1. lithium cerium actinium selenide Li$_2$CeAcSe$_4$ (P2/m): r2SCAN+rVV10 conduction-band effective mass along b 2.5 mₑ, electron effective mass m$_e$* at 10° from a 2.7 mₑ, effective electron mass at 10° to the ab-plane normal 5.6 mₑ